{"compound": "H/TiN(100) at a coverage of 8.4 atoms/nm² on the initially bare surface", "system": "recoil ejection of NH3 from the surface, kick along the outward normal to the group NH3 as a whole, which has 1 N-Ti bond to the surface and whose N lies 0.65 Å below the highest atom, 0.71 nm² cell at 0 K, one trajectory after a recoil of 1.492 eV", "method": "r2SCAN molecular dynamics", "remark": "may be off, as the trajectory didn't conserve energy well", "largest force drawing NH3 back toward the surface [eV/Å]": 1.11, "NH3 rise at max. force [Å]": 0.46, "off-normal angle of the NH3 trajectory as it gets clear of the surface [deg]": 4, "lateral kinetic energy of NH3 as it clears the surface [eV]": 0.00, "rotational and vibrational kinetic energy of NH3 on leaving the surface [eV]": 0.01, "Ek(slab) when the NH3 gets clear of the surface [eV]": 0.05}